RPBE ΔSCF on r²SCAN+rVV10 geometries run on uncovered (111) face of rhodium, surface Rh atom (bonded to 9 Rh, and to Cl of the adsorbate; level with the adsorbate-free surface's top heavy atom; one of 4 alike) beside the adsorbed product of the step SiCl4 → SiCl3* + Cl*, adsorbate coverage of 1.01 per nm² (remark: its lab check passed, but had no case like this; the product may have lower forms) finished: BE(Rh 3d5/2) relative to the Fermi edge with single-line experimental calibration = 306.88 eV, ΔBE(Rh 3d5/2) vs. the substrate peak = -0.34 eV